the N-for-O substitution with H introduced near the bixbyite In₂O₃(001)/amorphous Al₂O₃ heterointerface (in bixbyite In₂O₃, 2.5 Å from interface 1) was studied in r2SCAN meta-GGA (remark: one site in one model; shallow levels aren't counted; the passivant doesn't stay bonded at the defect; its depth differs with its charge), where its equilibrium charge state (E_F at the VBM of bixbyite-phase In₂O₃) equals 4 e and its energetically favoured charge state with the Fermi level at the CB edge of bixbyite-phase In₂O₃ equals 0.00 e.